Simulation summary

| compound | space group | case | functional | remark | result |
|---|---|---|---|---|---|
| alpha-Al2O3 | R-3c | N on O's site next to Si on Al's site, charge 0, atom: N with 1 Si at 1.72 Å and 3 Al at 1.86 to 1.96 Å, part of the defect | r²SCAN | - | Bader charge of N (ground state) -2.30 e |
| amorphous InGaZnO4 of low density (5.24 g/cm³) | - | O atom (neighbours Ga at 1.87 Å (which has 4 O), Zn at 1.88 Å (4 O), In at 2.07 Å (3 O); 3.45 Å from the defect) at an O vacancy holding one H (charge 0; as H on metal; the missing O was bonded to 2 Ga and 2 Zn; nearest metals Ga at 1.7 Å, Zn at 2.5 Å, Ga at 2.9 Å, In at 3.3 Å and Zn at 3.5 Å) | HSE06 on r2SCAN geometries | a learned potential made the glass; this form is never the stable one in HSE06 | net s spin on the atom (in its PAW sphere) 0.006 electrons; net p spin on the atom (in its PAW sphere) 0.048 electrons |
| magnesium-doped ZrO2 in the polar Pca2_1 phase, Mg on 3.12% of cation sites with compensating V_O on 1.56% of O sites | - | stress-free, Zr31MgO63 SQS supercell, one configuration | r2SCAN+rVV10 | - | mean Bader charge of Mg 1.77 e; mean Bader charge of Zr 2.69 e; mean Bader charge of O -1.35 e |
| junction with 7 atomic layers of bcc Ta(110) sandwiched between two bcc W(110) electrodes | - | lowest layer listed first, strain within 2.7%, close-packed rows parallel | RPBE | the same calculation in r2SCAN missed its lab check; an idealized interface | work of adhesion (between the Ta and the upper W) 5.67 J/m² |
| Mo(NMe2)4 adsorbed on dried amorphous SiO2, with strained, exposed Si and 1.4 free OH per nm² | - | molecular adsorption, coverage 0.69 nm⁻² | r2SCAN+rVV10 | the program warned about an electronic state; not fully relaxed; one small patch, and a learned potential made the glass; the surface is metastable, as it has a lower form; at best metastable, as a reacted form is lower in r2SCAN+rVV10 | net Bader charge on the adsorbate -0.04 e; vacuum level shift on adsorption -1.61 eV; magnitude of the adsorbate's Hirshfeld spin moment 1.93 μB |
| zincite (zinc oxide) | - | C_O center, charge 0, spin 1, about C1 symmetry, nucleus: Zn with 3 O at 1.96 to 2.01 Å and 1 C at 2.01 Å, 2.01 Å from the atom with the most spin | DD-PBE0 on HSE06 geometries | the isotropic part lacks core polarization | isotropic ⁶⁷Zn hyperfine coupling a 22.9 MHz; axial ⁶⁷Zn hyperfine coupling b (A∥ = a + 2b) 4.94 MHz |
| gas-phase reaction Si(CH3)3(N(CH3)2) + SiH(NH2)3 → SiH(CH3)3 + Si(NH2)3(N(CH3)2) | - | second reactant: a molecular model of a hydride on nitride; surface modeled: silicon nitride | ωB97X-D3(BJ) | - | activation entropy at 298 K and 1 bar (from separated reactants, singlet path) -223.7 J/(mol K); zero-point contribution to the activation enthalpy (from separated reactants, singlet path) 12.2 kJ/mol |
| rutile-type TiO2 with 2 substitutional Ga on the Ti sublattice and 1 vacancy on the O sublattice per 8-formula-unit cell | - | most stable arrangement found, (001)-oriented film, +2% in-plane biaxial strain, P1 symmetry, axes of the ideal rutile cell, a ≤ b, monodomain, clamped-cell response at 0 K | r2SCAN+rVV10 with PBEsol's Born charges and ε∞ | this method missed its lab check; the cell is polar, so this may be a frozen ferroelectric's response; r2SCAN+rVV10 missed a lab check of how strain shifts anatase's soft mode; undoped rutile TiO2 comes out much too soft | polarization induced by 1 MV/cm (normal to the film, in the softer sense) 4.52 μC/cm²; energy density stored at 1 MV/cm (normal to the film, in the softer sense) 2.27 J/cm³ |
| aqueous reaction in which HF breaks the Ge-Ge bond of the Ge model cluster Ge(OH)3-GeH3 | - | microsolvated by 3 extra waters, 1 mol/L etchant, associative route | ωB97M-V/SMD//B3LYP-D4 | this method missed its lab check; ωB97M-V's barriers for Ge and SiGe are far above those from measured etch rates | gas-phase electronic part of the Gibbs energy barrier at 25 °C 88.3 kJ/mol; continuum solvation part of the Gibbs energy barrier at 25 °C 5.2 kJ/mol; zero-point part of the Gibbs energy barrier at 25 °C 8.3 kJ/mol; thermal enthalpy part of the Gibbs energy barrier at 25 °C -2.8 kJ/mol; entropic (-TΔS) part of the Gibbs energy barrier at 25 °C 56.8 kJ/mol |
| non-crystalline HfO2 with 6.7 surface OH groups per square nanometer | - | reaction O-[C3H9Si]* + HfCp2Cl2 → O-Hf(C5H5)2Cl* + [C3H9Si]Cl (HfCp2Cl2 = dichlorobis(cyclopentadienyl)hafnium) at a full inhibitor layer of (dimethylamino)trimethylsilane (bound by SiMe3(NMe2) + H* → SiC3H9* + C2H7N; 2.5 per nm²), less one molecule per cell,, cell footprint 1.19 nm², gas pressure set to 10 Pa | transition-state theory on optB88-vdW//r2SCAN+rVV10 | not checked against measurements; one patch of a glass that a learned potential made; with estimated vibrations | log10 of the net rate per site in s⁻¹, ignoring competing reactions (150 °C) -19.9; log10 of the net rate per site in s⁻¹, ignoring competing reactions (250 °C) -15.6; log10 of the net rate per site in s⁻¹, ignoring competing reactions (350 °C) -13.1 |
| SiCl adsorbed on the (111) face of NiSi terminated by both nickel and silicon and already bearing 13.0 silicon adatoms per square nanometer | - | cell cross-section 1.16 nm^2 | RPBE//rev-vdW-DF2 | the same calculation in rev-vdW-DF2 missed its lab check on clean surfaces | formation energy (against SiH4(g), HCl(g) and H2(g)) -0.66 eV; change in adsorption energy from the clean surface (positive if weaker) 0.75 eV |
| elementary step CH3N(CH3)CH2CHN(CH2)CH3* → CH3N(CH3)CH2CN(CH2)CH3* + H* at the Al/Co-terminated (110) surface of CoAl | - | - | harmonic transition-state theory on r2SCAN+rVV10//rev-vdW-DF2 | the same calculation in rev-vdW-DF2 missed its lab check on barriers; the slab's lower magnetic state isn't used | log10 of the forward rate constant in s⁻¹ (200 °C) 10.2; log10 of the forward rate constant in s⁻¹ (300 °C) 10.8; log10 of the forward rate constant in s⁻¹ (400 °C) 11.2; log10 of the backward rate constant in s⁻¹ (300 °C, per site at unit coverages) 4.3 |
| the gas-phase dissociation CF3Cl⁺ → CF2Cl⁺ + F | - | - | ωB97M-V//ωB97X-D3(BJ) | not checked against measurements | dissociation energy at 0 K 1.41 eV |
| bare TiN(100) | - | reaction [C5H7O2]* + Mo(MeCp)(CO)2(NO) → [C5H7O2]Mo(MeCp)(CO)(NO)* + CO (Mo(MeCp)(CO)2(NO) = dicarbonyl(methylcyclopentadienyl)(nitrosyl)molybdenum) at a full inhibitor layer of acetylacetone (enol) (bound by Hacac → C5H7O2* + ½ H2; 3.4 per nm²), less one molecule per cell,, 1.78 nm² cell | r2SCAN+rVV10 | not checked against measurements; other bonds change too | reaction energy (from the separated reactants to the adsorbed products) 0.93 eV; reaction energy (from the separated reactants to the separated products) 1.06 eV |
| reaction Mo(N(CH3)2)4* + H* → Mo(N(CH3)2)3* + HN(CH3)2* on Mo(110) precovered with 11.4 H per nm² | - | cell cross-section 1.75 nm^2 | harmonic transition-state theory on RPBE//rev-vdW-DF2 | may be too fast, as any rise to the separated fragments isn't counted | log10 of the forward rate constant in s⁻¹ (200 °C, per site at unit coverages) -4.7; log10 of the forward rate constant in s⁻¹ (300 °C, per site at unit coverages) -1.7; log10 of the forward rate constant in s⁻¹ (400 °C, per site at unit coverages) 0.5 |
| Si–F cleavage reaction of SiH3-F with OH⁻ in water | - | microsolvated by 3 extra waters, 1 mol/L etchant, associative route | LC-ωPBE-D3(BJ)/SMD//B3LYP-D4 | this method missed its lab check; the change with temperature is unreliable; rough, as its top isn't a saddle | log10 of the Eyring rate per bond in s⁻¹ (80 °C, 1 mol/L of etchant) 6.9 |
| gaseous Sn(NHMe)4⁻ | - | doublet, anion of: tetrakis(methylamido)tin | ωB97X-D3(BJ) | - | Hirshfeld charge on the Sn atom 0.37 e; least positive Hirshfeld charge on one methylamido ligand -0.35 e; most positive Hirshfeld charge on one methylamido ligand -0.34 e; Hirshfeld spin population on the Sn atom 0.47; lowest Hirshfeld spin population on one methylamido ligand 0.02; highest Hirshfeld spin population on one methylamido ligand 0.24 |
| the reaction Ir(acac)2* → Ir(acac)* + acac* on Ir(211) | - | acac: acetylacetonate | r2SCAN+rVV10//rev-vdW-DF2 | the same calculation in rev-vdW-DF2 missed its lab check; the saddle is mainly another motion than the bond's breaking | activation barrier from the adsorbed reactant 0.60 eV |
| β-phase Si3N4(0001) covered by 6.0 OH and 6.0 NH per nm² | - | tricarbonyl(1,3-cyclohexadiene)ruthenium adsorbed, cell footprint 1.50 nm², gas pressure set to 10 Pa | transition-state theory on HSE06-D3(BJ)//r2SCAN+rVV10 | not checked against measurements; the slab has a lower form | log10 of the equilibrium fractional coverage by the intact molecule, ignoring reactions (250 °C) -8.4 |
| nickel monoaluminide | Pm-3m, #221 | Zr_Ni center | r2SCAN + defect scattering theory | not checked against measurements | residual resistivity in the dilute limit 19.5 μΩ cm per at.% |
| PtAl | P213, #198 | self-supporting film (orientation (100), thickness 2.19 nm), thickness 18 atomic layers, two mixed Al/Pt surfaces, each cut 0.92 Å above the underlying Al/Pt layer | RPBE on rescaled r2SCAN geometries | - | density of states at the Fermi level 0.157 states/(eV atom) |
| GaN/Si3N4 heterostructure formed on the polar surfaces of GaN | - | N atom (bonded to 3 Si at 1.68 to 1.71 Å; 3.6 Å into the amorphous Si3N4 from the interface at the N face (000-1) of GaN) in a stack | r2SCAN ΔSCF on HSE06 geometries | atoms' shifts narrowly missed their lab check; one small model of the interface; includes this model's interface dipole | core-level N 1s binding-energy shift (relative to the mean line inside the GaN) -0.18 eV |
| Si(100)(2×1) with two Br atoms per dimer (one on each Si) | - | etch step (*Si)2(*SiBr)SiBr + HCl(g) → (*Si)2SiBrCl + *SiHBr (HCl breaking the Si-Si dimer bond), supercell cross-section 1.18 nm² | HSE06-D3(BJ)//r2SCAN+rVV10 with a ωB97M-V cluster correction | not checked against measurements | adsorption energy before reaction (negative if bound) -0.19 eV; reaction energy (from the separated reactants to the product) 0.33 eV |
| diffusion of the Si self-interstitial along the coincidence interface of B20 CoSi(001) with Ta-terminated WC-type TaN(0001) | - | coincidence-site match of 8:21 surface cells, θ = 0°, TaN strain -0.5%, -1.5% | r²SCAN | this method missed its lab check; an idealized interface; a path might leave an antisite behind; the host has moments that may be an artifact; not relaxed in its magnetic state; the interface was relaxed in a higher electronic state | migration barrier (along [100]) 2.06 eV; migration barrier (along [010]) 2.06 eV |
| protonolysis reaction SiCl(CH3)3(g) + CH3OH(g) → Si(CH3)3(OCH3)(g) + HCl(g) | - | - | PW6B95-D3(BJ)//ωB97X-D3(BJ) | the same calculation in ωB97M-V missed its lab check on activation energies | activation enthalpy at 298 K (from separated reactants, singlet path) 93.3 kJ/mol |
| gas-phase protolysis Cu(dmap)2 + HCl → Cu(dmap)Cl + Hdmap | - | Hdmap: 1-dimethylamino-2-propanol, dmap: 1-dimethylamino-2-propoxide | PW6B95-D3(BJ)//ωB97X-D3(BJ) | the same calculation in ωB97M-V missed its lab check on transition metals' reaction enthalpies | reaction enthalpy at 298 K -13.7 kJ/mol |
| dissociative electron capture by gaseous CH3CF3 to give CF3CH2⁻ and atomic hydrogen | - | parent molecule: 1,1,1-trifluoroethane | PBE0-D3(BJ)//ωB97X-D3(BJ) | not checked against measurements | thermochemical threshold energy at 0 K 3.03 eV |
| a-InGaZnO (In:Ga:Zn = 1:3:6) | - | Zn atom (bonded to 4 O; 3.88 Å from the defect) at interstitial H (charge -1; as H on metal; nearest metals Zn at 1.6 Å, Zn at 1.6 Å, In at 2.7 Å, Zn at 3.1 Å and Zn at 3.2 Å) | r²SCAN | such values missed their lab check; a learned potential made the glass; usually not the lowest form at this charge; includes a lasting rearrangement of the glass | quadrupole coupling C_Q of ⁶⁷Zn -22.6 MHz; field-gradient asymmetry η 0.88 |
| a-InGaZnO (In:Ga:Zn = 1:3:2) | - | O atom (bonded to 1 In and 2 Ga at 1.80 to 2.21 Å), quenched structure 2, no defects | LAK on r2SCAN geometries | such values missed their lab check; a learned potential made the glass | quadrupole coupling C_Q of ¹⁷O 5.14 MHz |
| wz-CoO(0001) with 5.7 bridging OH nm⁻², as a model of the native oxide on cobalt | - | reaction MoCl5 → MoCl4* + Cl* at a full inhibitor layer of butanethiol (bound by BuSH + OH* → C4H9S* + H2O; 5.7 per nm²), cell footprint 1.40 nm², gas pressure set to 10 Pa | transition-state theory on HSE06-D3(BJ)//r2SCAN+rVV10 | not checked against measurements; a higher saddle may lie on the way; a surface atom is drawn up, over an unknown barrier; from a constrained structure, not a true saddle; its electronic state is in doubt; other bonds change too; the product can fall back, so it assumes a further step that takes 1 s; the top may be a constrained point on the way into the layer; with estimated vibrations | log10 of the net rate per site in s⁻¹, ignoring competing reactions (250 °C) -18.9; log10 of the net rate per site in s⁻¹, ignoring competing reactions (400 °C) -14.7; log10 of the net rate per site in s⁻¹, ignoring competing reactions (550 °C) -12.0 |
| bare W(110) | - | full inhibitor layer of acetone (bound by acetone → C3H5O* + ½ H2), 1.48 nm² cell, 4.7 molecules per nm² | r2SCAN+rVV10 | - | diameter of the widest opening once the most weakly held molecule is removed 3.5 Å; fraction of the surface covered by the molecules' van der Waals spheres 0.95; diameter of the widest opening 1.5 Å; mean height of the molecules' top atoms above the surface 4.3 Å |
| gas-phase reaction La(C5Me5)3 → La(C5Me5)2 + C5Me5 | - | - | a collision-limit estimate on PBE0-D3(BJ) | not checked against measurements; the functionals disagree widely | log10 of an upper bound on the high-pressure rate constant in s⁻¹ (200 °C) -5.9; log10 of an upper bound on the high-pressure rate constant in s⁻¹ (300 °C) -0.8; log10 of an upper bound on the high-pressure rate constant in s⁻¹ (400 °C) 2.8 |